Within GAM, substitutional Na on the Hg site (Na_Hg) in Cu₂HgSnTe₄ (space group I-42m) (1-in-4 replacement) (remark: doubtful: it includes the strain energy of another functional's geometry) is found to have a substitution energy E_sub of -0.77 eV.

Substitutional vanadium on the Bi site in SrBi₂O₆ (space group P-31m) (1-in-6 replacement) was studied in DFT-HSE06, where its substitution energy E_sub equals -4.99 eV.

Within DFT-r2SCAN, Au substituting for Ni in Co4NiAg3 (space group Pmm2) (1 in 4) is found to have a substitution energy E_sub of -0.13 eV.

Within DFT-PBEsol, substitutional Fe on the Mo site (Fe_Mo) (next to 8 Mo) in ordered W₀.₃₇₅Mo₀.₆₂₅ (space group Im-3m) (1-in-20 replacement) is found to have a substitution energy E_sub of 0.65 eV.